First-principles data

When the (100) face of Ru3W (I4/mmm) (7.6 Å film) is calculated with r²SCAN+SOC, the surface energy is 3.3 J/m².

We ran DFT (PBEsol) on the (110) face of CrV4W3 (P4/mmm) (8.5 Å film) and found that its surface energy is 3.1 J/m².

When the (101) face of silver aluminum selenide (P42/m) (17.2 Å film) is calculated with vdW-DF3-opt2 (remark: doubtful: it includes the strain energy of another functional's geometry), the surface energy is 0.4 J/m².

When the (010) face of Ag2BaHfSe4 (I222) (11.4 Å film) is calculated with hybrid DFT (HSE06), the surface energy is 0.1 J/m².

We ran HSE12s on the (11-20) surface of ZnMoF6 (R-3) (10.4 Å film) (remark: doubtful: it includes the strain energy of another functional's geometry) and found that its surface energy is 0.6 J/m².

When the (100) face of CoIr2Mn (I-4m2) (5.5 Å film) is calculated with DFT (r2SCAN) (remark: doubtful: it includes the strain energy of another functional's geometry), the surface energy is 2.5 J/m².

When the (010) face of Pt2Se3TaTe3 (Cm) (3.8 Å film) is calculated with DFT (PBEsol), the surface energy is 0.4 J/m².

We ran r²SCAN+SOC on the (001) face of Ru2Ta (I41/amd) (18.0 Å film) (remark: doubtful: it includes the strain energy of another functional's geometry) and found that its surface energy is 2.9 J/m².